{"compound": "elementary step CHCHCHCHCC* + O* → CHCCHCHCC* + OH* on Mo(110)", "method": "RPBE//rev-vdW-DF2", "remark": "a lower path, on which other bonds change too, may exist", "activation barrier from the separately adsorbed reactants [eV]": 1.75}
{"compound": "reaction of adsorbed cyclo[CH(O)CH2CH2CHCHCH] with adsorbed O to adsorbed cyclo[CH(O)CH2CHCHCHCH] and OH on Ru(10-15)", "method": "optB88-vdW//rev-vdW-DF2", "remark": "the same calculation in rev-vdW-DF2 missed its lab check", "activation barrier from the separately adsorbed reactants [eV]": 1.47}